DFT results

crystal	system	theory	remark	segregation energy at the most stable site, relative to a substitutional site in bulk Rh (negative = favorable segregation) [eV]
Ti impurity at the Σ9 (114)[1-10] symmetric tilt grain boundary in face-centered cubic Rh	1 solute atom per 1.23 nm²	DFT-r2SCAN	this method missed its lab check	-0.30